DFT results

Formula & System & Functional & Remark & Result \\
\hline
clean (100)-oriented TiN surface & reaction Ru(tmm)(CO)3 → Ru(tmm)(CO)2* + CO* (Ru(tmm)(CO)3 = tricarbonyl(trimethylenemethane)ruthenium) at a full inhibitor layer of phenol (bound by phenol → C6H5O* + ½ H2; 5.6 per nm²), 1.78 nm² supercell, gas pressure 10 Pa & transition-state theory on r²SCAN+rVV10 & not checked against measurements; a surface atom is drawn up, over an unknown barrier; from a constrained structure, not a true saddle; the final products' energy is unknown; with estimated vibrations & log10(net TOF / s⁻¹) at 150 °C, without competing reactions -69.6; log10(net TOF / s⁻¹) at 250 °C, without competing reactions -56.8; log10(net TOF / s⁻¹) at 350 °C, without competing reactions -48.0 \\
a-HfO₂ with an OH site density of 6.7 sites/nm² & reaction O-H* + Hf(NMe2)4 → O-Hf(NMe2)3* + HNMe2 (Hf(NMe2)4 = tetrakis(dimethylamido)hafnium) at a full inhibitor layer of butanoic acid (bound by nPrCOOH + OH* → C4H7O2* + H2O; 5.0 per nm²), 1.19 nm² supercell, gas pressure 10 Pa & transition-state theory on ωB97M-V//r²SCAN+rVV10 & not checked against measurements; from a constrained structure, not a true saddle; one patch of a glass that a learned potential made; with estimated vibrations & log10 of the forward rate constant from the adsorbed state (s⁻¹) at 250 °C -43.2 \\
a-SiO₂ with an OH site density of 4.1 sites/nm² & MoO2Cl2 adsorbed on a full inhibitor layer of phenylphosphonic acid (bound by PhPO3H2 + OH* → PC6H6O3* + H2O; 3.4 per nm²), 1.45 nm² supercell & r²SCAN+rVV10 & not checked against measurements; one patch of a glass that a learned potential made; the slab has a lower form & energy change on adsorption of the intact molecule (negative if bound) -1.12 eV \\
bare Ru(0001) & reaction Ir(MeCp)(chd) → Ir(chd)* + MeCp* (Ir(MeCp)(chd) = (1,3-cyclohexadiene)(methylcyclopentadienyl)iridium), 1.01 nm² cell, gas at 10 Pa & transition-state theory on rev-vdW-DF2//r²SCAN+rVV10 & this method missed its lab check on sticking probabilities; a higher saddle may lie on the way; crowded by its periodic images & log10(k_rev/s⁻¹) at 250 °C 5.4; log10 of the reaction probability per impingement at T = 250 °C 0.0 \\
clean (110) surface of tungsten & reaction HfCl4 → HfCl3* + Cl* at a full inhibitor layer of 1-hexene (bound by BuCHCH2 → C6H11* + ½ H2; 3.4 per nm²), less one molecule per cell,, 1.48 nm² supercell, gas pressure 10 Pa & transition-state theory on optB88-vdW//r²SCAN+rVV10 & not checked against measurements; from a constrained structure, not a true saddle; the inhibitors move aside, over an unknown barrier; the top may be a constrained point on the way into the layer; with estimated vibrations & Arrhenius activation energy for reaction from the adsorbed state (250 °C) 0.22 eV \\